Relaxed structures from a DFT study of these cases:
- the reaction Zn* + F* + Hhfac(g) → Zn(hfac)* + HF(g) at a top Zn atom (originally bonded to 5 F) on ZnF2(101)
- the reaction Zn(hfac)* + F* → Zn vacancy + ZnF(hfac)(g) at a top Zn atom (originally bonded to 5 F) on ZnF2(101)
- the reaction Zn* + 2 F* → Zn vacancy + ZnF2(g) at a top Zn atom (originally bonded to 5 F) on ZnF2(101)
- the reaction Zn* + 2 F* + Hhfac(g) → Zn vacancy + ZnF(hfac)(g) + HF(g) at a top Zn atom (originally bonded to 5 F) on ZnF2(101)
- the etch reaction ZnF2(s) + Hhfac(g) → ZnF(hfac)(g) + HF(g) of bulk ZnF2 (P42/mnm)
- a top Zn atom (originally bonded to 5 F) carrying 1 hfac (the surface has 1 F fewer) on ZnF2(101)

They can include metastable forms and reference structures, such as a clean host or a free molecule. Learned potentials proposed many of the starting structures, and made any amorphous part.

A slab (C5F85HO2Zn40), relaxed in r2SCAN+rVV10 with the first 20 atoms held:
133
Lattice="10.9191 0 0 -1.7842 12.0526 0 0 0 30" pbc="T T F"
F 0.823 0.425 6
F 6.703 0.678 6
F 4.835 2.836 6.001
F -0.206 3.088 6.001
F 8.846 5.247 6
F 3.805 5.499 6
F 1.936 7.656 6.001
F 7.816 7.91 6.001
F 5.948 10.068 6
F 0.908 10.32 6
Zn 4.981 1.09 6.784
Zn 1.267 2.139 6.784
Zn 8.992 3.501 6.785
Zn 5.278 4.55 6.784
Zn 2.083 5.91 6.784
Zn 9.289 6.961 6.784
Zn 6.094 8.322 6.785
Zn 2.38 9.37 6.784
Zn -0.814 10.732 6.784
Zn 6.392 11.782 6.784
F 3.062 1.213 7.429
F 8.977 1.482 7.419
F 7.068 3.621 7.425
F 2.065 3.892 7.427
F 0.16 6.033 7.421
F 6.072 6.303 7.42
F 4.17 8.441 7.42
F -0.835 8.718 7.428
F 8.183 10.851 7.422
F 3.168 11.126 7.431
F 5.693 1.318 8.639
F 0.741 1.618 8.644
F 9.714 3.731 8.636
F 4.733 4.024 8.64
F 2.794 6.136 8.642
F 8.745 6.433 8.637
F 6.805 8.549 8.64
F 1.84 8.849 8.639
F -0.086 10.97 8.64
F 5.849 11.255 8.635
Zn 2.41 0.661 9.31
Zn 9.781 1.81 9.295
Zn 6.394 3.068 9.304
Zn 2.862 4.215 9.312
Zn -0.502 5.487 9.298
Zn 6.865 6.627 9.299
Zn 3.505 7.886 9.3
Zn -0.034 9.054 9.312
Zn 7.515 10.3 9.301
Zn 3.966 11.446 9.303
F 7.961 2.05 10.053
F 3.036 2.369 10.102
F 1.047 4.455 10.069
F 7.039 4.776 10.073
F 5.05 6.854 10.069
F 0.137 7.198 10.073
F 9.068 9.28 10.074
F 4.146 9.595 10.068
F 2.174 11.719 10.124
F 8.174 12.011 10.061
F 9.651 4.985 11.147
F 7.664 7.07 11.147
F 4.781 11.88 11.136
F 1.649 0.179 11.172
F 10.569 2.247 11.155
F 5.632 2.548 11.16
F 3.645 4.646 11.177
F 2.739 7.393 11.155
F 0.763 9.501 11.16
F 6.752 9.805 11.152
Zn 10.751 0.385 11.92
Zn 7.223 1.543 11.89
Zn 0.286 3.962 11.914
Zn 7.838 5.224 11.922
Zn 4.286 6.365 11.927
Zn 0.929 7.646 11.925
Zn 8.299 8.779 11.928
Zn 4.935 10.038 11.925
Zn 3.83 2.791 11.963
Zn 1.399 11.222 11.982
F 8.887 0.592 12.573
F 1.94 2.996 12.629
F 7.892 3.303 12.583
F 5.962 5.432 12.593
F 0.99 5.709 12.584
F -0.945 7.834 12.596
F 4.992 8.117 12.586
F 3.057 10.237 12.592
F 9.006 10.524 12.598
F 3.851 0.913 12.766
F 6.575 0.949 13.724
F 0.629 0.711 13.803
F 4.615 3.19 13.815
F -0.402 3.425 13.795
F 8.651 5.557 13.784
F 3.619 5.832 13.815
F 1.718 7.946 13.806
F 7.633 8.224 13.796
F 5.728 10.358 13.795
F 0.677 10.595 13.799
Zn 8.309 0.075 14.427
Zn 8.6 3.534 14.442
Zn 1.706 5.92 14.438
Zn 9.434 7.285 14.445
Zn 5.715 8.363 14.442
Zn 2.504 9.682 14.439
Zn 1.319 2.477 14.451
Zn 5.424 4.919 14.452
Zn -1.222 10.722 14.471
Zn 4.752 1.192 14.566
F 8.765 1.789 15.211
F 6.93 4.035 15.241
F 1.852 4.171 15.242
F -0.005 6.334 15.233
F 3.995 8.765 15.235
F 7.96 11.147 15.215
F 2.83 11.389 15.228
F 5.846 6.628 15.25
F -1.084 8.979 15.273
O 2.856 1.568 15.48
O 5.604 1.736 16.292
F 0.412 1.677 16.523
C 2.745 1.304 16.728
F -0.671 11.676 16.723
C 1.331 0.898 17.141
C 5.089 1.521 17.401
C 3.728 1.279 17.688
F 1.098 0.943 18.44
F 6.846 0.374 18.461
F 6.914 2.54 18.506
C 6.102 1.486 18.562
H 3.447 1.055 18.705
F 5.508 1.477 19.765

A slab (C5F85HO2Zn40), relaxed in r2SCAN+rVV10 with the first 20 atoms held:
133
Lattice="10.9191 0 0 -1.7842 12.0526 0 0 0 30" pbc="T T F"
F 0.823 0.425 6
F 6.703 0.678 6
F 4.835 2.836 6.001
F -0.206 3.088 6.001
F 8.846 5.247 6
F 3.805 5.499 6
F 1.936 7.656 6.001
F 7.816 7.91 6.001
F 5.948 10.068 6
F 0.908 10.32 6
Zn 4.981 1.09 6.784
Zn 1.267 2.139 6.784
Zn 8.992 3.501 6.785
Zn 5.278 4.55 6.784
Zn 2.083 5.91 6.784
Zn 9.289 6.961 6.784
Zn 6.094 8.322 6.785
Zn 2.38 9.37 6.784
Zn -0.814 10.732 6.784
Zn 6.392 11.782 6.784
F 3.062 1.216 7.431
F 8.973 1.484 7.421
F 7.067 3.622 7.428
F 2.064 3.893 7.429
F 0.159 6.035 7.42
F 6.07 6.304 7.419
F 4.17 8.444 7.422
F -0.836 8.72 7.428
F 8.183 10.853 7.422
F 3.166 11.128 7.433
F 5.695 1.317 8.639
F 0.737 1.62 8.643
F 9.712 3.733 8.637
F 4.733 4.022 8.64
F 2.796 6.137 8.642
F 8.742 6.432 8.635
F 6.806 8.548 8.639
F 1.84 8.849 8.638
F -0.083 10.974 8.638
F 5.847 11.252 8.633
Zn 2.409 0.668 9.311
Zn 9.774 1.813 9.296
Zn 6.392 3.064 9.309
Zn 2.864 4.216 9.317
Zn -0.504 5.489 9.296
Zn 6.863 6.625 9.297
Zn 3.505 7.889 9.301
Zn -0.034 9.058 9.31
Zn 7.513 10.301 9.3
Zn 3.967 11.445 9.304
F 7.958 2.054 10.067
F 3.036 2.372 10.11
F 1.047 4.463 10.068
F 7.033 4.775 10.074
F 5.05 6.857 10.07
F 0.133 7.202 10.07
F 9.067 9.281 10.07
F 4.139 9.598 10.077
F 2.177 11.729 10.129
F 8.168 12.014 10.059
F 9.645 4.986 11.144
F 7.663 7.067 11.145
F 6.746 9.801 11.147
F 4.789 11.88 11.133
F 1.647 0.176 11.166
F 10.57 2.254 11.15
F 5.626 2.542 11.166
F 3.651 4.647 11.179
F 2.738 7.394 11.156
F 0.772 9.504 11.154
Zn 10.749 0.395 11.914
Zn 7.213 1.54 11.91
Zn 0.283 3.972 11.911
Zn 7.834 5.219 11.921
Zn 4.287 6.371 11.927
Zn 0.926 7.65 11.92
Zn 8.293 8.775 11.92
Zn 4.939 10.048 11.936
Zn 3.834 2.795 11.98
Zn 1.404 11.227 11.977
F 8.89 0.6 12.581
F 1.939 3.009 12.622
F 7.875 3.305 12.599
F 5.962 5.436 12.597
F 0.986 5.719 12.581
F -0.946 7.844 12.594
F 4.995 8.125 12.587
F 3.065 10.256 12.611
F 8.986 10.528 12.582
F 3.827 0.917 12.796
F 6.556 0.91 13.722
F 0.654 0.709 13.785
F 4.614 3.191 13.834
F -0.406 3.437 13.783
F 8.647 5.559 13.784
F 3.623 5.845 13.811
F 1.716 7.949 13.804
F 7.637 8.224 13.796
F 5.762 10.358 13.808
F 0.665 10.582 13.775
Zn 8.318 0.083 14.438
Zn 1.313 2.483 14.433
Zn 1.706 5.936 14.435
Zn 9.431 7.291 14.444
Zn 5.717 8.361 14.443
Zn 2.493 9.677 14.447
Zn -1.223 10.717 14.434
Zn 8.597 3.551 14.452
Zn 5.422 4.921 14.454
Zn 4.714 1.156 14.605
F 8.767 1.802 15.201
F 1.864 4.193 15.23
F -0.011 6.342 15.231
F 3.997 8.771 15.229
F 8.015 11.206 15.239
F 6.929 4.051 15.269
F 5.848 6.629 15.253
F -1.083 8.991 15.266
F 2.76 11.371 15.27
O 2.838 1.644 15.547
O 5.701 1.695 16.239
F 0.427 2.035 16.47
C 2.795 1.881 16.805
C 5.202 1.947 17.346
C 1.389 1.949 17.433
C 3.837 2.031 17.69
F 1.136 0.833 18.123
F 7.456 2.079 18.089
F 1.238 2.99 18.242
C 6.202 2.211 18.492
H 3.592 2.234 18.724
F 6.033 3.455 18.972
F 5.985 1.353 19.505

A slab (C5F85HO2Zn40), relaxed in r2SCAN+rVV10 with the first 20 atoms held:
133
Lattice="10.9191 0 0 -1.7842 12.0526 0 0 0 30" pbc="T T F"
F 0.823 0.425 6
F 6.703 0.678 6
F 4.835 2.836 6.001
F -0.206 3.088 6.001
F 8.846 5.247 6
F 3.805 5.499 6
F 1.936 7.656 6.001
F 7.816 7.91 6.001
F 5.948 10.068 6
F 0.908 10.32 6
Zn 4.981 1.09 6.784
Zn 1.267 2.139 6.784
Zn 8.992 3.501 6.785
Zn 5.278 4.55 6.784
Zn 2.083 5.91 6.784
Zn 9.289 6.961 6.784
Zn 6.094 8.322 6.785
Zn 2.38 9.37 6.784
Zn -0.814 10.732 6.784
Zn 6.392 11.782 6.784
F 3.064 1.216 7.43
F 8.972 1.482 7.423
F 7.068 3.623 7.432
F 2.063 3.89 7.428
F 0.163 6.029 7.426
F 6.072 6.301 7.422
F 4.173 8.441 7.422
F -0.833 8.713 7.422
F 8.186 10.85 7.422
F 3.171 11.125 7.427
F 5.699 1.319 8.637
F 0.732 1.61 8.637
F 9.715 3.729 8.637
F 4.729 4.021 8.642
F 2.799 6.137 8.642
F 8.749 6.428 8.637
F 6.81 8.546 8.639
F 1.845 8.844 8.638
F -0.079 10.962 8.632
F 5.852 11.25 8.634
Zn 2.407 0.663 9.302
Zn 9.774 1.812 9.301
Zn 6.39 3.069 9.314
Zn 2.859 4.217 9.312
Zn -0.502 5.478 9.308
Zn 6.871 6.622 9.299
Zn 3.511 7.888 9.301
Zn -0.033 9.044 9.301
Zn 7.521 10.299 9.299
Zn 3.974 11.449 9.3
F 7.958 2.059 10.071
F 3.009 2.376 10.116
F 1.051 4.455 10.084
F 7.037 4.776 10.083
F 5.059 6.859 10.073
F 0.14 7.193 10.07
F 9.073 9.277 10.067
F 4.145 9.601 10.074
F 2.179 11.717 10.104
F 8.157 12.015 10.068
F 1.637 0.144 11.134
F 7.671 7.066 11.147
F 6.756 9.8 11.148
F 4.794 11.889 11.138
F -0.333 2.249 11.151
F 5.609 2.544 11.162
F 3.637 4.657 11.183
F 9.659 4.974 11.158
F 2.752 7.397 11.156
F 0.774 9.485 11.152
Zn 10.755 0.396 11.918
Zn 7.205 1.555 11.911
Zn 0.304 3.956 11.94
Zn 7.848 5.221 11.934
Zn 4.305 6.374 11.93
Zn 0.937 7.634 11.92
Zn 8.305 8.772 11.921
Zn 4.949 10.049 11.924
Zn 1.394 11.202 11.942
Zn 3.8 2.818 11.973
F 8.886 0.616 12.594
F 7.869 3.305 12.603
F 5.974 5.445 12.61
F 1.002 5.716 12.588
F -0.934 7.841 12.592
F 4.998 8.136 12.595
F 3.079 10.28 12.604
F 9 10.522 12.579
F 3.803 0.909 12.701
F 1.933 2.993 12.717
F 0.711 0.673 13.75
F 6.521 0.934 13.74
F 4.68 3.163 13.802
F -0.444 3.431 13.783
F 8.65 5.573 13.791
F 3.656 5.85 13.811
F 1.748 7.963 13.798
F 7.641 8.234 13.8
F 5.76 10.369 13.805
F 0.726 10.599 13.798
Zn 8.338 0.056 14.436
Zn 1.726 5.968 14.439
Zn 9.438 7.3 14.445
Zn 5.724 8.363 14.447
Zn 2.523 9.714 14.443
Zn -1.193 10.74 14.428
Zn 4.692 1.144 14.463
Zn 8.608 3.532 14.461
Zn 5.43 4.93 14.475
Zn 1.259 2.478 14.563
F 8.588 1.774 15.237
F 1.906 4.245 15.224
F 0.004 6.371 15.235
F 4.008 8.805 15.24
F -1.057 9.009 15.246
F 8.034 11.194 15.237
F 6.942 4.044 15.256
F 5.856 6.644 15.275
F 2.863 11.438 15.259
O 3.052 1.762 15.549
O 0.318 1.994 16.247
F 5.524 1.887 16.494
C 3.168 2.13 16.768
F 4.724 3.873 16.886
C 4.575 2.567 17.187
C 0.808 2.152 17.38
C 2.17 2.266 17.71
F 9.838 3.269 18.239
C -0.247 2.255 18.497
F 4.83 2.408 18.476
F 9.957 1.128 18.553
H 2.444 2.518 18.722
F 0.298 2.463 19.705

A slab (C5F85HO2Zn40), relaxed in r2SCAN+rVV10 with the first 20 atoms held:
133
Lattice="10.9191 0 0 -1.7842 12.0526 0 0 0 30" pbc="T T F"
F 0.823 0.425 6
F 6.703 0.678 6
F 4.835 2.836 6.001
F -0.206 3.088 6.001
F 8.846 5.247 6
F 3.805 5.499 6
F 1.936 7.656 6.001
F 7.816 7.91 6.001
F 5.948 10.068 6
F 0.908 10.32 6
Zn 4.981 1.09 6.784
Zn 1.267 2.139 6.784
Zn 8.992 3.501 6.785
Zn 5.278 4.55 6.784
Zn 2.083 5.91 6.784
Zn 9.289 6.961 6.784
Zn 6.094 8.322 6.785
Zn 2.38 9.37 6.784
Zn -0.814 10.732 6.784
Zn 6.392 11.782 6.784
F 3.064 1.214 7.43
F 8.973 1.481 7.424
F 7.068 3.622 7.431
F 2.063 3.889 7.428
F 0.163 6.027 7.426
F 6.074 6.301 7.422
F 4.173 8.44 7.419
F -0.832 8.712 7.421
F 8.187 10.85 7.423
F 3.173 11.125 7.427
F 5.698 1.319 8.638
F 0.732 1.609 8.637
F 9.714 3.727 8.638
F 4.728 4.021 8.642
F 2.796 6.137 8.642
F 8.752 6.428 8.639
F 6.811 8.547 8.639
F 1.844 8.846 8.638
F -0.081 10.959 8.633
F 5.854 11.252 8.634
Zn 2.405 0.659 9.301
Zn 9.775 1.808 9.303
Zn 6.389 3.069 9.314
Zn 2.855 4.216 9.31
Zn -0.499 5.473 9.308
Zn 6.875 6.623 9.299
Zn 3.511 7.889 9.296
Zn -0.034 9.04 9.3
Zn 7.523 10.301 9.301
Zn 3.976 11.449 9.3
F 7.959 2.06 10.072
F 3.008 2.372 10.111
F 1.049 4.45 10.088
F 7.044 4.775 10.079
F 5.059 6.857 10.065
F 0.142 7.189 10.068
F 9.073 9.273 10.067
F 4.15 9.6 10.07
F 2.177 11.711 10.1
F 8.16 12.014 10.075
F 1.637 0.144 11.136
F 6.759 9.8 11.149
F 4.796 11.889 11.137
F 10.585 2.25 11.153
F 5.611 2.547 11.164
F 3.634 4.654 11.178
F 9.661 4.979 11.164
F 7.671 7.064 11.15
F 2.751 7.401 11.152
F 0.769 9.48 11.153
Zn 10.762 0.403 11.931
Zn 7.21 1.555 11.909
Zn 7.852 5.217 11.935
Zn 4.303 6.376 11.916
Zn 0.935 7.628 11.92
Zn 8.307 8.771 11.921
Zn 4.952 10.049 11.922
Zn 1.394 11.196 11.94
Zn 3.794 2.813 11.964
Zn 0.298 3.953 11.95
F 8.89 0.616 12.599
F 7.868 3.305 12.613
F 5.972 5.432 12.586
F 1.011 5.712 12.588
F -0.938 7.827 12.592
F 5.005 8.133 12.586
F 3.079 10.269 12.595
F 9.002 10.523 12.58
F 3.805 0.904 12.69
F 1.931 2.991 12.722
F 6.522 0.934 13.73
F 0.717 0.68 13.766
F 4.647 3.153 13.807
F -0.449 3.447 13.788
F 8.621 5.564 13.815
F 3.665 5.857 13.795
F 1.746 7.956 13.798
F 7.644 8.235 13.8
F 5.763 10.366 13.806
F 0.726 10.593 13.795
Zn 8.337 0.051 14.438
Zn 5.429 4.925 14.442
Zn 1.734 5.961 14.44
Zn 9.438 7.291 14.446
Zn 5.727 8.355 14.441
Zn 2.527 9.703 14.435
Zn -1.189 10.739 14.426
Zn 4.696 1.149 14.451
Zn 8.594 3.527 14.479
Zn 1.29 2.5 14.581
F 8.569 1.767 15.247
F 1.975 4.251 15.235
F 0.004 6.354 15.225
F 4.012 8.792 15.233
F -1.056 9.004 15.241
F 8.045 11.207 15.244
F 2.868 11.428 15.238
F 6.889 3.996 15.262
F 5.866 6.629 15.255
O 3.033 1.678 15.564
O 0.258 2.142 16.226
F 5.471 1.751 16.514
C 3.102 1.73 16.838
C 0.726 2.046 17.373
C 4.505 1.595 17.463
C 2.072 1.882 17.744
F 4.681 0.404 18.028
F 9.681 3.043 18.235
F 4.717 2.534 18.384
F 9.937 0.909 18.523
C 10.577 2.087 18.483
H 2.32 1.889 18.795
F 0.184 2.311 19.696
